Calculated properties

When a (001)-oriented surface of MgHf2O5 in Cmcm (10.4 Å film) is calculated with DFT-r2SCAN, the surface energy is 1.9 J/m2.
When Al (Fm-3m) is measured, the mean surface energy is 0.98 J/m² (crystal-vapor). We ran PET-OMat-S (machine-learned potential) on a (001)-oriented surface of Al (aluminum) in Fm-3m (6.0 Å film) and found that its surface energy is 0.9 J/m2.
We ran PET-OMat-S (machine-learned potential) on a (11-20)-oriented surface of MgIn2TiN4 in P-6m2 (3.5 Å film) and found that its surface energy is 1.3 J/m2.
We ran PET-OMat-S (machine-learned potential) on a (100)-oriented surface of IrCo2Ni in P2_1/m (15.4 Å film) and found that its surface energy is 2.5 J/m2.
Experiment gives Y2O3 (cubic, Ia-3) a mean surface energy of 1.66 J/m² (surface enthalpy). When a (11-20)-oriented surface of hexagonal yttrium(III) oxide in P-3m1 (5.5 Å film) is calculated with DFT-PBE (remark: doubtful: it includes the strain energy of another functional's geometry), the surface energy is 1.4 J/m2.
When a (010)-oriented surface of ordered Zr0.5Ti0.5Si2 in Amm2 (5.4 Å film) is calculated with optB88-vdW (remark: doubtful: it includes the strain energy of another functional's geometry), the surface energy is 2.1 J/m2.
We ran DFT-PBE on the (100) surface of AgCu2Sn in P21/m (10.0 Å film) and found that its surface energy is 0.7 J/m2.
We ran DFT-r2SCAN on a (10-10)-oriented surface of ScHf5 in P-62m (4.8 Å film) (remark: doubtful: it includes the strain energy of another functional's geometry) and found that its surface energy is 2.1 J/m2.
When a (11-20)-oriented surface of ordered AlP0.5As0.5 in R3m (13.9 Å film) is calculated with DFT-PBE, the surface energy is 0.8 J/m2.
When a (10-10)-oriented surface of wurtzite mercuric telluride (8.0 Å film) is calculated with revPBE (remark: doubtful: it includes the strain energy of another functional's geometry), the surface energy is 0.0 J/m2.
As measured, Ge (Fd-3m) has a surface energy of 1.06 J/m² ({111} implied). When the (10-11) surface of Ge in P63/mmc (9.3 Å film) is calculated with SCAN (remark: doubtful: it includes the strain energy of another functional's geometry), the surface energy is 0.4 J/m2.
We ran revTPSS on a (010)-oriented surface of PbTe (lead(II) telluride) in P6_3/mmc (11.6 Å film) (remark: doubtful: it includes the strain energy of another functional's geometry) and found that its surface energy is 0.3 J/m2.
When a (010)-oriented surface of CrMnAs2 in Pmc2_1 (6.1 Å film) is calculated with DFT (LDA) (remark: doubtful: it includes the strain energy of another functional's geometry), the surface energy is 2.5 J/m2.
We ran WC on a (100)-oriented surface of LaNi2B2C (lanthanum nickel borocarbide) in I4/mmm (7.5 Å film) (remark: doubtful: it includes the strain energy of another functional's geometry) and found that its surface energy is 2.1 J/m2.
When a (10-10)-oriented surface of wurtzite cadmium telluride in P6_3mc (4.0 Å film) is calculated with PET-OMat-S+D3(BJ) (machine-learned potential), the surface energy is 0.3 J/m2.
We ran DFT-PBE on a (010)-oriented surface of ordered Ta0.5Nb0.5 in Cmme (4.7 Å film) and found that its surface energy is 2.2 J/m2.
When a (11-20)-oriented surface of InAlPAs in P3m1 (4.1 Å film) is calculated with MACE-MPA-0 (machine-learned potential), the surface energy is 0.4 J/m2.
We ran rev-vdW-DF2 on the (10-10) surface of CSi2 in P-3m1 (5.5 Å film) (remark: doubtful: it includes the strain energy of another functional's geometry) and found that its surface energy is 1.5 J/m2.
We ran DFT-PBE on the (001) surface of B20 PtAl in P213 (4.9 Å film) (remark: doubtful: it includes the strain energy of another functional's geometry) and found that its surface energy is 1.4 J/m2.
When a (11-20)-oriented surface of YLuSe2F2 in R-3m (8.1 Å film) is calculated with DFT-PBEsol (remark: doubtful: it includes the strain energy of another functional's geometry), the surface energy is 0.7 J/m2.
When the (11-20) surface of NbVN2 in P3m1 (7.7 Å film) is calculated with DFT-PBEsol, the surface energy is 1.7 J/m2.
When a (11-20)-oriented surface of ZnSnN2 (zinc tin nitride) in P-6m2 (3.6 Å film) is calculated with MACE-MPA-0 (machine-learned potential), the surface energy is 1.1 J/m2.
Measurements on Au (fcc, Fm-3m) find a mean surface energy of 1.4 J/m². When a (0001)-oriented surface of dhcp gold (11.9 Å film) is calculated with PET-MAD-S 1.6 (machine-learned potential), the surface energy is 0.8 J/m2.
When a (11-20)-oriented surface of Al3PAsSb in P3m1 (6.2 Å film) is calculated with DFT (LDA) (remark: doubtful: it includes the strain energy of another functional's geometry), the surface energy is 0.9 J/m2.
When the (010) surface of VCr3B3C in Amm2 (5.9 Å film) is calculated with DFT-PBEsol (remark: doubtful), the surface energy is 4.0 J/m2.
We ran DFT-r2SCAN on a (100)-oriented surface of Cu3Al in Pmmn (6.3 Å film) and found that its surface energy is 1.5 J/m2.
We ran DFT-r2SCAN on a (100)-oriented surface of KLaHf2O6 in I-42m (8.5 Å film) and found that its surface energy is 1.3 J/m2.
When a (10-10)-oriented surface of TaN (tantalum mononitride) in P6_3/mmc (10.0 Å film) is calculated with DFT-PBEsol, the surface energy is 2.4 J/m2.
We ran PET-OMat-S (machine-learned potential) on a (11-20)-oriented surface of WC-type molybdenum phosphide (6.5 Å film) and found that its surface energy is 2.3 J/m2.
When a (110)-oriented surface of zinc blende aluminium phosphide in F-43m (5.8 Å film) is calculated with PBE+D3 (remark: doubtful: it includes the strain energy of another functional's geometry), the surface energy is 1.2 J/m2.
When a (001)-oriented surface of ScAu2 in I4/mmm (8.8 Å film) is calculated with DFT-r2SCAN (remark: doubtful: it includes the strain energy of another functional's geometry), the surface energy is 1.6 J/m2.
When a (100)-oriented surface of ordered Cd0.5Hg0.5Te in Pmn2_1 (9.2 Å film) is calculated with DFT-PBE (remark: doubtful: it includes the strain energy of another functional's geometry), the surface energy is 0.1 J/m2.